DFT results

Q: What does DFT (r2SCAN) give for VAsO4 (P21/c)?
A: The mean Bader charge (V) is 1.99 e, the mean Bader charge (As) is 2.86 e and the mean Bader charge (O) is -1.21 e.

Q: What does DFT (r2SCAN) give for Ca3Au2Zn2As4 (P-3m1)?
A: The mean Bader charge (Ca) is 1.47 e, the mean Bader charge (Au) is -0.76 e, the mean Bader charge (Zn) is 0.55 e and the mean Bader charge (As) is -1.00 e.

Task: estimate the DFT (r2SCAN) result for RuCuGa2 (P4/mmm).
Answer: mean Bader charge (Ru) -0.66 e, mean Bader charge (Cu) -0.11 e and mean Bader charge (Ga) 0.38 e

Q: What does r²SCAN+U+rVV10 give for TlMnInBr6 (P-31c)?
A: The mean Bader charge (Tl) is 0.72 e, the mean Bader charge (Mn) is 1.36 e, the mean Bader charge (In) is 1.54 e and the mean Bader charge (Br) is -0.60 e.

Task: estimate the DFT (r2SCAN) result for Ti3CoTe (P21/m).
Answer: mean Bader charge (Ti) 1.05 e, mean Bader charge (Co) -1.57 e and mean Bader charge (Te) -1.60 e

Q: What does r²SCAN+U give for Cu4O(SeO3)3 (P-1)?
A: The mean Bader charge (Cu) is 1.25 e, the mean Bader charge (Se) is 2.07 e and the mean Bader charge (O) is -1.12 e.

Q: What does DFT (r2SCAN) give for V12MnGe3 (Pmmm)?
A: The mean Bader charge (V) is 0.44 e, the mean Bader charge (Mn) is -1.09 e and the mean Bader charge (Ge) is -1.41 e.

Task: estimate the DFT (r2SCAN) result for Ti2TaSn (Cmcm).
Answer: mean Bader charge (Ti) 0.97 e, mean Bader charge (Ta) -0.58 e and mean Bader charge (Sn) -1.36 e

Task: estimate the DFT (r2SCAN) result for PdPt8Al2 (C2/m).
Answer: mean Bader charge (Pd) 0.12 e, mean Bader charge (Pt) -0.58 e and mean Bader charge (Al) 2.25 e

Q: What does DFT (r2SCAN) give for CsSc2F7 (Cmmm)?
A: The mean Bader charge (Cs) is 0.94 e, the mean Bader charge (Sc) is 2.28 e and the mean Bader charge (F) is -0.78 e.

Task: estimate the DFT (r2SCAN) result for Y3CuSnS7 (P63).
Answer: mean Bader charge (Y) 2.05 e, mean Bader charge (Cu) 0.38 e, mean Bader charge (Sn) 1.62 e and mean Bader charge (S) -1.16 e

Task: estimate the DFT (r2SCAN) result for Sc5Rh6Cu (Immm).
Answer: mean Bader charge (Sc) 1.56 e, mean Bader charge (Rh) -1.29 e and mean Bader charge (Cu) -0.06 e

Q: What does r²SCAN+rVV10 give for CsTlPbS2 (C2/m)?
A: The mean Bader charge (Cs) is 0.78 e, the mean Bader charge (Tl) is 0.46 e, the mean Bader charge (Pb) is 0.91 e and the mean Bader charge (S) is -1.07 e.

Q: What does DFT (r2SCAN) give for La2FeSn2 (C2/m)?
A: The mean Bader charge (La) is 1.31 e, the mean Bader charge (Fe) is -0.16 e and the mean Bader charge (Sn) is -1.23 e.

Q: What does DFT (r2SCAN) give for LaAsSe3 (Pnma)?
A: The mean Bader charge (La) is 1.84 e, the mean Bader charge (As) is 0.64 e and the mean Bader charge (Se) is -0.83 e.

Q: What does DFT (r2SCAN) give for Nd7Pt3 (P63mc)?
A: The mean Bader charge (Nd) is 0.95 e and the mean Bader charge (Pt) is -2.21 e.